Calculated properties

| Compound | Symmetry | Case | Method | Remark | Strain energy [meV atom⁻¹] |
|---|---|---|---|---|---|
| trigonal strontium metaniobate | P-31m | -2.4% (0001) biaxial strain, out-of-plane dimension fixed | r²SCAN | doubtful: two programs disagree under PBEsol | 21.18 |